Calculated properties

| Compound | Symmetry | System | Theory | Remark | Result |
|---|---|---|---|---|---|
| 4H-SiC | P63mc | Cl on C's site next to Sc on Si's site, 4H polytype, charge +1, spin 1/2, on the quasi-cubic site of C and the quasi-cubic site of Si, about Cs symmetry, nucleus: Si with 4 C at 1.88 to 1.90 Å, 3.31 Å from the atom with the most spin | HSE06 hybrid DFT | the isotropic part lacks core polarization | isotropic ²⁹Si hyperfine coupling a -82.2 MHz; axial ²⁹Si hyperfine coupling b (A∥ = a + 2b) -2.14 MHz |
| gaseous Ru(CO) | - | name: carbonylruthenium | binary-encounter-Bethe (BEB) theory on G0W0 levels//ωB97X-D3(BJ) | not checked against measurements | total electron-impact ionization cross section at 8 eV 0.0912 Å²; total electron-impact ionization cross section at 10 eV 1.02 Å²; total electron-impact ionization cross section at 12 eV 2.10 Å²; total electron-impact ionization cross section at 15 eV 3.51 Å²; total electron-impact ionization cross section at 20 eV 5.75 Å²; total electron-impact ionization cross section at 30 eV 8.54 Å² |
| (10-10) surface of β-Si$_{3}$N$_{4}$ terminated by NH$_{2}$ (4.5 nm⁻²) and NH (4.5 nm⁻²) | - | etch step (*N)2Si(OH)2 + H2O(g) → (*N)Si(OH)3 + *NH (H2O breaking the Si-N back bond; once the site has reacted with 1 H2O), lateral cell size: 1.32 nm² | HSE06-D3(BJ)//r2SCAN+rVV10 | - | calculated gap of the thin slab with its surface states (before the step) 4.92 eV; highest occupied level of the slab (before the step, relative to vacuum) -5.85 eV; lowest unoccupied level of the slab (before the step, relative to vacuum) -0.93 eV; calculated gap of the thin slab with its surface states (at the transition state) 5.04 eV; calculated gap of the thin slab with its surface states (with the products adsorbed) 4.98 eV |
| initially bare Si(100), with buckled dimers (p(2×2)), after adding 13.5 F per nm² | - | one impact of a neutral 25 eV Kr atom, incident along the normal, aimed at a point 0.1 Å from the highest Si atom, on a line that passes 1.30 Å from F 0.8 Å above the top and 1.50 Å from F 0.6 Å above the top, slab at 0 K, depths below the host's highest atom, negative above it | r2SCAN molecular dynamics | one trajectory, not a mean | kinetic energy of the projectile (at 88 fs) 0.13 eV; kinetic energy of the projectile (at 130.3 fs) 0.42 eV; kinetic energy of the projectile (at 171.8 fs) 0.53 eV; kinetic energy of the projectile (at 212.2 fs) 0.58 eV; kinetic energy of the projectile (at 253.8 fs) 0.62 eV; kinetic energy of the projectile (at 295.8 fs) 0.63 eV |